NF₃ on unpassivated CoSi₂(111), Si-Co-Si trilayer-terminated, molecularly adsorbed at 0.91 per nm² | r2SCAN+rVV10 (remark: at best metastable, as a reacted form is lower in r2SCAN+rVV10) | Bader charge on the adsorbate (net, positive for electron loss): -0.03 e | ΔΦ_ads: 0.04 eV